{"formula": "F6 Sn1 Sr1", "sg": "Fm-3m", "xc": "SevenNet-0 (machine-learned potential)", "remark": "without LO-TO splitting", "highest zone-center phonon frequency [cm-1]": 585}
{"formula": "CaAl2Te4", "sg": "I422", "xc": "rev-vdW-DF2", "remark": "without LO-TO splitting", "highest zone-center phonon frequency [cm-1]": 344}
{"formula": "ZrAuZn4", "sg": "P6/mmm", "xc": "SevenNet-0 (machine-learned potential)", "remark": "without LO-TO splitting", "highest zone-center phonon frequency [cm-1]": 201}
{"formula": "Al1 Au1 Hg2 S4", "sg": "I-42m", "xc": "GGA-PBEsol", "remark": "without LO-TO splitting", "highest zone-center phonon frequency [cm-1]": 406}
{"formula": "Cu1 Hg2 In1 Se4", "sg": "I-42m", "xc": "r²SCAN", "remark": "without LO-TO splitting", "highest zone-center phonon frequency [cm-1]": 196}
{"formula": "Ir5 V1", "sg": "Cmmm", "xc": "MACE-MPA-0 (machine-learned potential)", "remark": "without LO-TO splitting", "highest zone-center phonon frequency [cm-1]": 208}
{"formula": "Bi1 N1 Y2", "sg": "P4/nmm", "case": "-1% biaxial strain in the (110) plane", "xc": "r²SCAN", "remark": "without LO-TO splitting", "highest zone-center phonon frequency [cm-1]": 512}
{"formula": "O1 Ti6", "sg": "P-31m", "xc": "DFT-LDA", "remark": "without LO-TO splitting", "highest zone-center phonon frequency [cm-1]": 543}
{"formula": "Hf1 Mo4 N4 Zr3", "sg": "I4mm", "xc": "GGA-PBEsol", "remark": "without LO-TO splitting", "highest zone-center phonon frequency [cm-1]": 579}
{"formula": "In5 P4 Sb1", "sg": "I-4m2", "case": "-2% biaxial strain in the (001) plane", "xc": "r²SCAN", "remark": "without LO-TO splitting", "highest zone-center phonon frequency [cm-1]": 332}
{"formula": "Ga3 Pd2", "sg": "P-3m1", "xc": "HSE12s", "remark": "without LO-TO splitting", "highest zone-center phonon frequency [cm-1]": 216}
{"formula": "Fe1 In1 Mn2", "sg": "F-43m", "xc": "GGA-PBEsol", "remark": "not the ground state; without LO-TO splitting", "highest zone-center phonon frequency [cm-1]": 256}